DFT results

DD-RSH-CAM gives a Mn_i center in diamond cubic silicon (Fd-3m, #227) a distance from the Mn atom to its nearest neighbour, Si (charge +2) of 2.48 Å, a distance from the Mn atom to its nearest neighbour, Si (charge +1) of 2.47 Å and a distance from the Mn atom to its nearest neighbour, Si (charge 0) of 2.44 Å.